Calculated properties

triclinic Sc3In3Sb2Te4 in P-1, triclinic
functional: GGA-PBEsol
energy of formation: -0.65 eV/atom

Na2SiTeO6 in R3, V substituting for Te, 1 in 4
functional: DD-r²SCANH
computed widest gap near the Fermi level: 3.093 eV
computed gap between filled and empty levels: 2.536 eV
net spin moment of the cell: 1 μB
largest spin moment on one atom: 0.333 μB

hexagonal Co3Ni in P6_3/mmc, hexagonal, (10-10) surface plane, 8.5 Å thick film
functional: r²SCAN
net moment: 1.55 μB/atom

monoclinic ordered In0.5Ga0.125Al0.375P in Cm, monoclinic, neutral In vacancy defect (Vac_In) (site 3 of 3), relative to the pure elements, supercell of 32 atoms
functional: GGA-PBEsol
defect formation energy: 3.06 eV